{"formula": "product complex of the vapor-phase ligand redistribution MoF5 + AlH(CH3)2 → MoHF4 + Al(CH3)2F", "case": "doublet state", "xc": "ωB97X-V", "d(Mo–F) for the bond broken by the reaction [Å]": 2.17, "Mayer bond order of the Mo–F bond broken in the reaction": 0.32, "d(Al–H) for the bond broken by the reaction [Å]": 4.39, "Mayer bond order of the Al–H bond broken in the reaction": 0.00, "Mo–H distance (bond formed in the reaction) [Å]": 1.66, "Mayer bond order (MBO) of the Mo–H bond created during the reaction": 0.96}
{"formula": "product complex of the vapor-phase ligand redistribution Mo(CH3)2F4 + Al(CH3)3 → Mo(CH3)3F3 + Al(CH3)2F", "case": "in the singlet electronic state", "xc": "ωB97X-D3(BJ)", "d(Mo–F) for the bond broken by the reaction [Å]": 2.20, "Mayer bond order of the Mo–F bond broken in the reaction": 0.31, "d(Al–C) for the bond broken by the reaction [Å]": 5.27, "Mayer bond order of the Al–C bond broken in the reaction": 0.00, "Mo–C distance (bond formed in the reaction) [Å]": 2.16, "Mayer bond order (MBO) of the Mo–C bond created during the reaction": 1.05}
{"formula": "gas-phase reaction Mo(OH)F5 + H2O → Mo(OH)2F4 + HF", "xc": "ωB97X-D3(BJ)", "R_Mo–F (reacting bond in reactant 1) [Å]": 1.84, "Mo-F Mayer BO (reacting bond, reactant 1)": 0.92, "Hirshfeld atomic charge on molybdenum in reactant 1 [e]": 1.12, "length of the hydrogen–oxygen bond that reacts in the second reactant [Å]": 0.96, "Mayer bond order of the reacting H-O bond in the second reactant": 1.00}
{"formula": "transition state for the gas-phase protolysis reaction Mo(NH2)2F4 + NH3 → Mo(NH2)3F3 + HF", "case": "reaction path with spin multiplicity 1", "xc": "ωB97X-D3(BJ)", "distance between the Mo and F atoms of the bond being broken [Å]": 2.63, "bond order (Mayer) of the Mo–F bond undergoing cleavage": 0.26, "distance between the H and N atoms of the bond being broken [Å]": 1.41, "bond order (Mayer) of the H–N bond undergoing cleavage": 0.30, "r(Mo–N) for the bond being formed [Å]": 2.10, "Mo–N Mayer bond order (forming bond)": 0.89}